formula, case, theory, remark, energy of the reaction-path end point relative to the neutral dangling bond and HF at infinite separation [eV]
"C adatom sitting over a second-layer C, with a dangling bond and three Si back-bonds, near the SiO2 interface on polar 4H-SiC faces", "0.5 Å into the amorphous SiO2 from interface 1, the Si face, (0001), of 4H-SiC against SiO2, total charge 0, reaction: C• + HF → C-F + H", RPBE, "one path at one site in one model; the released atom ends up bonded, not free; an end point may not be fully relaxed; not checked against measurements", 0.02